DFT results

HSE06 hybrid DFT gives As2Ca3N2SrZn2 (#6) an average Sr-site bond length (2 nearest neighbors) of 2.624 angstrom.